{"compound": "O vacancy with added 2 F near the interface of SiO2 on Si0.75Ge0.25(001) strained to Si", "system": "depth in a-SiO₂ = 1.8 Å, relative to interface 1", "method": "HISS", "remark": "one site in one model; shallow levels aren't counted; its depth differs with its charge", "stable charge across the gap of Si0.75Ge0.25 [e]": 0.00}
{"compound": "NiSi₂", "space_group": "Fm3̄m, #225", "system": "vacancy-mediated gold diffusion, substituting for Si, as a complex with a vacant Si site", "method": "r2SCAN", "remark": "this method missed its lab check", "activation energy of diffusion at a fixed vacancy concentration [eV]": 1.61}
{"compound": "monoclinic ZrO₂", "system": "arsenic at the oxygen position (AsO), on O bonded to 4 Zr at 2.21 Å on average, magnetization 1 μB per cell at charge +4 and 0 μB per cell at charge +3", "method": "HSE06", "remark": "it has rearranged away from the named sites; one charge is never the lowest (negative U)", "transition level above valence band (+4/+3) [eV]": 1.66, "transition level below conduction band (+4/+3) [eV]": 3.63}
{"compound": "amorphous 2:1:3 indium-gallium-zinc oxide", "system": "O atom (of a hydroxyl; neighbours Zn at 1.97 Å (which has 4 O), Zn at 1.97 Å (4 O), Zn at 2.10 Å (4 O); H at 0.986 Å; 0.99 Å from the defect) at interstitial H (charge +1; as a hydroxyl; nearest metals Zn at 2.4 Å, Zn at 2.5 Å, Zn at 2.6 Å, Ga at 2.9 Å and Zn at 3.2 Å), convolved with a 1 eV broadening function, energies calibrated on the observed peak of ZnO", "method": "LAK with a full core hole on r2SCAN geometries", "remark": "such values missed their lab check; a learned potential made the glass; includes a lasting rearrangement of the glass", "onset of the O K-edge absorption (where the cross-section reaches 0.25 Mb) [eV]": 534.14, "centroid of the O K-edge absorption (over 528 to 548 eV) [eV]": 539.45, "peak energy of the O K-edge absorption (the only peak) [eV]": 537.1}
{"compound": "wurtzite GaN", "space_group": "P6₃mc, #186", "system": "iron-beryllium pair (Fe(Ga)–Beᵢ), defect charge +1, Cs point symmetry", "method": "r2SCAN", "mean distance from Be to 2 N neighbours (for the defect's Be) [Å]": 1.642, "net spin moment [μB]": 4}
{"compound": "decomposition of SiCl₂* to SiCl* + Cl* over silicon-terminated Mo₃Si(110) with preadsorbed oxygen (11.8 atoms/nm²)", "system": "in-plane cell area 1.35 nm²", "method": "RPBE//rev-vdW-DF2", "remark": "the surface itself rearranges; the layer rearranges into a higher form than its reference, and a lower one may exist; the layer has a lower arrangement that the search missed; the saddle has no imaginary mode on a rigid slab", "activation barrier from the adsorbed reactant [eV]": 0.62}
{"compound": "clean Ge(100)-p(2×2) with buckled dimers", "system": "band of the symmetric Si-C stretch of CH3 bonded to Si (one mode per cell) at the reacting site after the step SiMe3(NMe2) → SiMe3* + NMe2*, in-plane cell area of 1.3 nm²", "method": "r2SCAN+rVV10", "remark": "the product may have lower forms", "mean length of the stretching bonds [Å]": 1.872, "Cartesian force constant between the bond's two atoms (along the bond) [eV/Å²]": 14.2}
{"compound": "YAl₃N₄", "space_group": "Cm, #8", "system": "palladium at the yttrium position (PdY), ordered phase of the alloy", "method": "r2SCAN with HSE06 band edges", "remark": "less sure for a partly filled d or f shell; a charge may not be stable; an unsure finite-size correction; the carriers may be the host's own; the host's gap may be too narrow", "transition level above valence band (+3/+2) [eV]": 0.18, "transition level below conduction band (+3/+2) [eV]": 3.53}
{"compound": "amorphous SrTiO₃ with one added Mo atom", "system": "mean over the most stable site of each cell", "method": "HSE06 on r2SCAN geometries", "remark": "not checked against measurements; a learned potential made the glass; an electronic state is unsure", "transition level above valence band (+1/0) [eV]": 3.69}
{"compound": "Si(OEt)4 adsorbed on bare Cu2O(111)", "system": "0.81 intact molecules per nm²", "method": "HSE06-D3//r2SCAN+rVV10", "remark": "not checked against measurements", "adsorption energy (negative if bound) [eV]": -2.61}
{"compound": "gaseous CdI", "system": "name: cadmium monoiodide", "method": "G0W0@ωB97X-D3(BJ)//ωB97X-D3(BJ)", "remark": "not checked against measurements", "binding energy of occupied level 1 (counted from the highest, with levels of like energy grouped) [eV]": 8.1, "binding energy of occupied level 2 (counted from the highest, with levels of like energy grouped) [eV]": 9.4, "binding energy of occupied level 3 (counted from the highest, with levels of like energy grouped) [eV]": 10.6, "binding energy of occupied level 4 (counted from the highest, with levels of like energy grouped) [eV]": 11.4, "binding energy of occupied level 5 (counted from the highest, with levels of like energy grouped) [eV]": 18.5, "binding energy of occupied level 6 (counted from the highest, with levels of like energy grouped) [eV]": 18.7}
{"compound": "amorphous GaZnO_x (Ga/Zn = 1/5)", "system": "O atom (bonded to 1 Ga and 2 Zn; 2.93 Å from the defect) at an O vacancy (charge 0; the missing O was bonded to 1 Ga and 3 Zn; nearest metals Ga at 1.4 Å, Zn at 1.7 Å, Zn at 2.0 Å, Zn at 2.3 Å and Zn at 3.4 Å)", "method": "LAK on r2SCAN geometries", "remark": "such values missed their lab check; a learned potential made the glass", "quadrupole coupling C_Q of ¹⁷O [MHz]": 3.38}